We ran PET-OMAD-S+D3(BJ) (machine-learned potential) on InGa3Al2Sb6 (Pmm2, No. 25) (remark: without LO-TO splitting) and found that its maximum zone-center phonon frequency (no LO-TO splitting) is 333 cm-1.
When Tl2ZrBr5I (I4mm, No. 107) is calculated with PET-MAD-S 1.6 (machine-learned potential) (remark: without LO-TO splitting), the maximum zone-center phonon frequency (no LO-TO splitting) is 226 cm-1.